Calculated properties

NiMoSb$_2$ (P6$_3$/mmc) / DFT (PBEsol) / bulk modulus: 143 GPa
TiCo$_3$B$_2$ (P6/mmm) / TASK / magnetic moment: 0.07 μB/atom